Calculated properties

When RbDyHgTe3 (Cmcm) is calculated with DFT-HSE06 (remark: 4f levels left out), the calculated least direct gap is 1.64 eV and the calculated band gap with spin-orbit coupling is 1.42 eV. When tetragonal Fe2Ge3O8 (P4_32_12) is calculated with r2SCAN+U, the calculated least direct gap is 1.90 eV. When post-perovskite CaPtO3 is calculated with DFT-HSE06, the calculated least direct gap is 3.21 eV and the calculated band gap with spin-orbit coupling is 3.14 eV. We ran DFT-HSE06 on rhombohedral AgCSeO3F3 (R-3) and found that its calculated least direct gap is 3.80 eV and its calculated band gap with spin-orbit coupling is 3.38 eV. When Cs2HgGeTe4 (I-42m) is calculated with DFT-HSE06, the calculated least direct gap is 1.61 eV. We ran DFT-HSE06 on tetragonal MgFeGaO4 (P4_122) and found that its calculated least direct gap is 3.38 eV. Experiment gives Zn2GeO4 (R-3) a band gap of 4.9 eV (300 K) and a density of 4.823 g/cm³ (R-3). When Zn2GeO4 (R-3) is calculated with DFT-HSE06, the calculated least direct gap is 4.05 eV, the density is 4.72 g/cm³ and the energy above competing phases is -47 meV/atom. When K2NiF4-type Rb2NiF4 is calculated with DFT-HSE06, the calculated least direct gap is 6.30 eV. When orthorhombic MgMnAlO4 (Imma) is calculated with DFT-HSE06, the calculated least direct gap is 2.72 eV. When tetragonal Ca2MnGe2O7 (P-42_1m) is calculated with DFT-HSE06, the calculated least direct gap is 3.38 eV, the density is 3.82 g/cm³ and the energy above competing phases is 62 meV/atom. We ran DFT-HSE06 on cubic Ho3Cu3Sb4 (I-43d) (remark: 4f levels left out) and found that its calculated least direct gap is 0.70 eV and its calculated band gap with spin-orbit coupling is 0.52 eV. When trigonal SrAlSnH (P3m1) is calculated with DFT-HSE06, the calculated least direct gap is 1.65 eV. We ran DFT-HSE06 on tetragonal Zn4SeS3 (I-42m) and found that its calculated least direct gap is 3.00 eV, its calculated band gap with spin-orbit coupling is 2.94 eV, its density is 4.38 g/cm³ and its energy above competing phases is 6 meV/atom. We ran DFT-HSE06 on monoclinic Ag(C4H6N2S)(NO3) (P2_1/c) and found that its calculated least direct gap is 4.04 eV and its calculated band gap with spin-orbit coupling is 4.03 eV. We ran DFT-HSE06 on monoclinic Ca2InTaO6 (P2_1/c) and found that its calculated least direct gap is 5.85 eV and its calculated band gap with spin-orbit coupling is 5.62 eV. When tetragonal KAgTe (P4/nmm) is calculated with DFT-HSE06, the calculated least direct gap is 1.67 eV and the calculated band gap with spin-orbit coupling is 1.43 eV. When NiTeO3 (Pnma) is calculated with r2SCAN+U+rVV10, the calculated least direct gap is 2.92 eV. When SrP3 (C2/m) is calculated with DFT-HSE06, the calculated least direct gap is 0.96 eV and the calculated band gap with spin-orbit coupling is 0.96 eV. When YInO3 (P63cm) is calculated with DFT-HSE06, the calculated least direct gap is 3.90 eV. Experiment gives ZnSnP2 (I-42d) a band gap of 1.45 eV (chalcopyrite). We ran DFT-HSE06 on chalcopyrite ZnSnP2 (I-42d) and found that its calculated least direct gap is 1.68 eV. When Ba2NbO(PO4)2F (P1) is calculated with DFT-HSE06, the calculated least direct gap is 4.92 eV and the calculated band gap with spin-orbit coupling is 4.86 eV. When monoclinic Ga3AsS3 (Cm) is calculated with DFT-HSE06, the calculated least direct gap is 1.96 eV and the calculated band gap with spin-orbit coupling is 1.85 eV. We ran DFT-HSE06 on cubic Rb2Pb2Te3 (I2_13) and found that its calculated least direct gap is 1.91 eV. We ran DFT-r2SCAN on tetragonal Cd2SeS (P-4m2) and found that its calculated least direct gap is 1.22 eV and its calculated band gap with spin-orbit coupling is 1.15 eV. When NdFeO3 (Pnma) is measured, the optical gap is 2.06 eV (orthorhombic). We ran r2SCANh on NdFeO3 (Pnma) (remark: 4f levels left out) and found that its calculated least direct gap is 3.08 eV and its calculated band gap with spin-orbit coupling is 3.07 eV. When rhombohedral Li3BaMnN3 (R-3) is calculated with DFT-HSE06, the calculated least direct gap is 2.28 eV. When monoclinic RaGe7N10 (Pc) is calculated with DFT-HSE06, the calculated least direct gap is 3.82 eV. When Ca2ZnO3 (Cmc21) is calculated with DFT-HSE06, the calculated least direct gap is 4.17 eV, the density is 3.63 g/cm³ and the energy above competing phases is 84 meV/atom. When rhombohedral Bi3AsTe6 (R3m) is calculated with HSE06+D3, the calculated least direct gap is 0.45 eV, the density is 7.95 g/cm³ and the energy above competing phases is 19 meV/atom. When tetragonal ZnBeTe2 (I-42d) is calculated with DFT-HSE06, the calculated least direct gap is 2.85 eV, the calculated band gap with spin-orbit coupling is 2.46 eV, the density is 5.38 g/cm³ and the energy above competing phases is 11 meV/atom. When Ba4OF6 (P42/nmc) is calculated with PBE0, the calculated least direct gap is 5.82 eV, the density is 4.76 g/cm³ and the energy above competing phases is 13 meV/atom. We ran DFT-HSE06 on double perovskite LiLa2SbO6 and found that its calculated least direct gap is 6.29 eV.